Calculated properties

Task: estimate the MACE-MPA-0 (machine-learned potential) result for a (101) slab of Ti-Mo-Co compound Ti3MoCo2 in P4/mmm (thickness t = 8.6 Å).
Answer: surface energy 2.48 J/m2

Q: What does hybrid DFT (HSE06) give for a (001) slab of Pd-Cu-Zn compound Pd3CuZn in Cmcm (thickness t = 8.1 Å) (remark: doubtful: it includes the strain energy of another functional's geometry)?
A: The surface energy is 1.40 J/m2.

Task: estimate the DFT-PBEsol result for a (100) slab of indium gallium phosphide In3GaP4 in I-42m (thickness t = 14.4 Å).
Answer: surface energy 1.01 J/m2

Q: What does DFT (r2SCAN) give for a (10-10) slab of Cu-Al compound Cu11Al in P-62m (thickness t = 3.8 Å)?
A: The surface energy is 1.82 J/m2.

Task: estimate the DFT (r2SCAN) result for a (100) slab of sodium mercury tin selenide Na2HgSnSe4 in I-4 (thickness t = 13.5 Å).
Answer: surface energy 0.22 J/m2

Task: estimate the DFT (LDA) result for the (010) surface of Sn2Si5C in Cm (3.9 Å film) (remark: doubtful: it includes the strain energy of another functional's geometry).
Answer: surface energy 0.99 J/m2

Q: What does HSEsol give for a (001) slab of nickel vanadium sulfide NiV2S4 in C2/m (thickness t = 5.2 Å) (remark: doubtful: it includes the strain energy of another functional's geometry)?
A: The surface energy is 1.67 J/m2.

Task: estimate the vdW-DF-cx result for a (100) slab of calcium palladium hydride Ca2PdH4 in I4/mmm (thickness t = 3.5 Å) (remark: doubtful: it includes the strain energy of another functional's geometry).
Answer: surface energy 0.82 J/m2

Q: What does HSE12 give for a (100) slab of La-Rh-In compound La2Rh2In in P4/mbm (thickness t = 11.4 Å) (remark: doubtful: it includes the strain energy of another functional's geometry)?
A: The surface energy is 1.00 J/m2.

Q: What does vdW-DF3-opt1 give for a (100) slab of scandium indium aluminum nitride ScIn3AlN5 in Imm2 (thickness t = 6.9 Å) (remark: doubtful: it includes the strain energy of another functional's geometry)?
A: The surface energy is 1.58 J/m2.

Q: What does r2SCAN+SOC give for a (100) slab of Lu-Au-In compound Lu2Au2In in P4/mbm (thickness t = 7.7 Å)?
A: The surface energy is 1.43 J/m2.

Q: What does CHGNet 0.3.0 (machine-learned potential) give for a (100) slab of cobalt silicide Co3Si in Cmcm (thickness t = 9.3 Å)?
A: The surface energy is 1.69 J/m2.

Task: estimate the DFT-PBEsol result for a (10-10) slab of Ba-Sr-Ca compound Ba7Sr4Ca in P-3m1 (thickness t = 5.8 Å).
Answer: surface energy 0.45 J/m2

Task: estimate the PET-OMat-S (machine-learned potential) result for a (010)-oriented Ga5AlP4As2 surface in Cm (thickness t = 17.5 Å).
Answer: surface energy 0.62 J/m2

Q: What does MACE-MPA-0 (machine-learned potential) give for the (010) surface of Sr2SiO4 in Fddd (5.1 Å film)?
A: The surface energy is 0.66 J/m2.

Task: estimate the r2SCAN+rVV10 result for a (111)-oriented L12 VPd3 surface (thickness t = 8.9 Å).
Answer: surface energy 1.95 J/m2